Calculated properties

| Formula | Symmetry | Theory | Volume-normalised absorption cross-section of a small spherical particle in water over 400–700 nm [μm²/μm³] | Volume-normalised absorption cross-section of a small spherical particle in water over 700–1350 nm [μm²/μm³] |
|---|---|---|---|---|
| Nb3VC2P2 | P3m1, #156 | r2SCAN meta-GGA | 13 | 5.2 |
| Sc2CoNiAl4 | Amm2, #38 | r2SCAN meta-GGA | 18 | 5.3 |
| FeCo8 | I4/mmm, #139 | r2SCAN meta-GGA | 14 | 4.3 |
| V2CrNi9 | P4/mmm, #123 | r2SCAN meta-GGA | 8.2 | 2.7 |
| CoPTe | Pmn21, #31 | r2SCAN meta-GGA | 7.2 | 1.4 |
| Sc3IrCu | Cmcm, #63 | r2SCAN meta-GGA | 22 | 7.0 |
| Ag2SnAsTe4 | P2/m | r2SCAN+rVV10 | 8.8 | 2.8 |
| BaIr4Si4 | I4/m, #87 | r2SCAN meta-GGA | 16 | 4.4 |
| YbCr2Al20 | Fd-3m, #227 | r2SCAN meta-GGA | 9.2 | 2.5 |
| Ag5BrCl5 | C2/m, #12 | r2SCAN meta-GGA | 0.88 | 21 |
| Ti4Mo3Zn | Pmmm | r2SCAN meta-GGA | 12 | 4.4 |
| Mo3Rh3Pt2 | Pmmm | r2SCAN meta-GGA | 7.5 | 2.4 |
| Y2NbIr4Ga3 | P-4m2 | r2SCAN meta-GGA | 13 | 5.2 |
| La3Ag2Ga4 | C2/m, #12 | r2SCAN meta-GGA | 17 | 4.1 |
| Mg5AgAu2In2 | P4/mbm | r2SCAN meta-GGA | 8.4 | 1.4 |
| Zr6ON | R32, #155 | r2SCAN meta-GGA | 15 | 4.8 |
| Ti2NiB2 | P4/mbm, #127 | r2SCAN meta-GGA | 11 | 5.2 |
| ZnZr4S8 | R-3m, #166 | r2SCAN meta-GGA | 9.1 | 10 |
| Pd8GaSb2 | Immm, #71 | r2SCAN meta-GGA | 20 | 4.5 |
| CaCu2Si2 | I4/mmm, #139 | r2SCAN meta-GGA | 20 | 9.0 |
| La2YSe4 | Cmcm, #63 | r2SCAN+rVV10 | 3.8 | 9.1 |
| W5Al | Cmmm | r2SCAN meta-GGA | 9.5 | 3.7 |
| Sc5Rh6In | Cmmm, #65 | r2SCAN meta-GGA | 20 | 5.4 |
| Pt2AuZn | R-3m, #166 | r2SCAN meta-GGA | 22 | 4.0 |
| Nb3WB4 | Pm, #6 | r2SCAN meta-GGA | 13 | 5.3 |
| Zr4Cu2S | C2/m, #12 | r2SCAN meta-GGA | 18 | 5.6 |
| Pd8TeSe2 | C2/m, #12 | r2SCAN meta-GGA | 19 | 5.8 |
| indium | Cmce, #64 | r2SCAN meta-GGA | 8.1 | 3.1 |
| Ca3Zn2Sn7 | P2/m, #10 | r2SCAN meta-GGA | 14 | 3.3 |
| MnNiPtZn | I-4m2, #119 | r2SCAN meta-GGA | 13 | 3.0 |
| LaNi4Al | P-6m2, #187 | r2SCAN meta-GGA | 18 | 4.2 |
| Ti2CoB2 | Cmmm, #65 | r2SCAN meta-GGA | 10 | 5.8 |